DFT results

Calculations on O substituting for N at the (11-21) twin boundary in WC-type TaN (substituting for N 1.5 Å from the boundary plane, one solute atom per 0.66 nm²) with r2SCAN (remark: not checked against measurements) yield a segregation energy from substitutional solution in the TaN bulk (negative when the solute is bound) of -0.60 eV.